Simulation summary

Calculations on hafnium niobium chromium nitride (Hf₄NbCrN₆) (#38) with PET-OMat-S (machine-learned potential) yield a V/N of 11.3 Å³ per atom.
With r²SCAN, we obtain for Au5Li4 (I4/mmm) a V/N of 16.3 Å³ per atom.